We ran PBEsol on NiIrSi4 in R-3m, No. 166 and found that its lowest optical phonon at the zone centre (negative if imaginary) is 80.96 cm⁻¹, its resistivity from phonons at 300 K (in the basal plane) is 15.56 μΩ cm, its resistivity from phonons at 300 K (along c) is 18.83 μΩ cm, its electron-phonon coupling constant λ is 0.376 and its electrons' mean free path at 300 K is 11.05 nm.
When Sn2SSeTe2 in P3m1, No. 156 is calculated with HSE06+D3(BJ) (remark: without LO-TO splitting), the top optical phonon is 289 cm⁻¹.
We ran LDA on ordered CdSe0.75Te0.25 in R-3m, No. 166 (remark: doubtful: it includes the strain energy of another functional's geometry) and found that its energy of formation is -0.42 eV per atom.
When Zn3SnSe2STe in Cm, No. 8 is calculated with PET-MAD-S 1.6 (machine-learned potential) (remark: without LO-TO splitting), the top optical phonon is 293 cm⁻¹.
When CoFe2Si in I-4m2, No. 119 is calculated with PBEsol, the density of states within about 0.4 eV of the Fermi level is 0.577 states/eV per atom, the spin polarisation near the Fermi level is 7.35 % and the largest spin moment on one atom is 2.625 μB.
When Ga2Pd2CaSr in P-3m1, No. 164 is calculated with PBEsol, the volume is 21.8 Å³ per atom.
When CaMg2Sb2 in P-3m1 (+1% biaxial strain in the (0001) plane) is calculated with GLLB-SC, the calculated band gap is 1.58 eV.
We ran r²SCAN+D3(BJ) on ordered AlP0.2As0.8 in I-4m2, No. 119 and found that its volume is 22.1 Å³ per atom.
We ran PET-OMat-S (machine-learned potential) on B1 vanadium(IV) carbide (shear strain of +3.38% between the [110] and [001] directions) and found that its energy relative to the unstrained cell is 6.382 meV/atom and its shear stress is 6.808 GPa.
We ran r²SCAN on Mg2AgAlTe4 in I-42m and found that its calculated band gap is 2.31 eV.
We ran PBEsol on RhIrBaO6 in P312, No. 149 and found that its volume is 14.6 Å³ per atom.
We ran r²SCAN on Sn5C in I-4m2, No. 119 and found that its volume is 28.1 Å³ per atom.